Simulation summary

r2SCAN molecular dynamics run on bare In0.5Ga0.5As(110), recoil ejection of Ga from the surface, kick along the outward normal to the Ga atom, which has 3 Ga-As bonds to the surface and lies 0.84 Å below the highest atom, 1.46 nm² cell at 0 K, one trajectory after a recoil of 6.373 eV finished: normal component of the Ga kinetic energy after 13.94 fs = 5.64 eV, normal component of the Ga kinetic energy after 25.76 fs = 4.60 eV, normal component of the Ga kinetic energy after 41.8 fs = 3.49 eV, normal component of the Ga kinetic energy after 59.58 fs = 3.11 eV, normal component of the Ga kinetic energy after 75.15 fs = 2.80 eV, normal component of the Ga kinetic energy after 95.26 fs = 2.30 eV